Computed values

reaction Ti(N(CH3)2)2Cl2* → Ti(N(CH3)2)Cl2* + N(CH3)2* on Si-terminated C54-TiSi2(111) precovered with 17.6 Si per nm², A = 1.36 nm² by rev-vdW-DF2 (remark: this method missed its lab check on clean surfaces' barriers; the layer has a lower arrangement that the search missed; the saddle has no imaginary mode on a rigid slab; counts from the reactant's rearranged layer; the search may have missed a lower arrangement of the layer; DFT didn't follow the whole path; it binds differently on the clean surface) -> transition-state energy relative to that on the clean surface, both referenced to the gas phase 0.67 eV